CsRb$_3$Se$_2$ (space group P-4m2, no. 115) / WC (remark: without LO-TO splitting) / highest zone-center phonon 107 cm⁻¹
Fr$_4$CuBr$_3$ (space group Cmmm, no. 65) / r2SCAN (remark: doubtful) / hole mass (harmonic mean over directions) 1.898 m_e